Simulation summary

* Y₂TaNbO₈ in C2, #5: GGA-PBE a 7.069 angstrom, length of lattice vector b 11.08 angstrom, unit-cell parameter c 5.106 angstrom
* InAlPSb in P3m1, (11-20) surface, 6.4 Å film: GGA-PBE valence band maximum below the vacuum level 4.92 eV
* delta′-NbN in P63/mmc, (11-20) surface, 5.9 Å film: GGA-PBEsol surface energy per unit area 2.90 J m-2
* niobium(IV) sulfide in P4₂/mnm, #136: AM05 density of electronic states g(E) within roughly 0.2 eV on either side of the Fermi level 0.498 states/eV per atom